Simulation summary

Within RPBE//rev-vdW-DF2, *MoO2F2 + *H → *MoO2F + *HF on Mo(110) (remark: this method puts whole depositions too far uphill) is found to have a reaction energy with each species adsorbed separately of 1.30 eV.